V2Ru3Ir3 intermetallic in No. 187, neutral iridium antisite on the vanadium site (site 2 of 2), 24-atom cell, from the pure elements; r2SCAN; ΔEf: 0.48 eV